formula & symmetry & case & functional & remark & surface formation energy [J/m2] \\
\hline
USb & Pm-3m & (110) surface, 13.0 Å film & LDA & doubtful: it includes the strain energy of another functional's geometry & 1.05 \\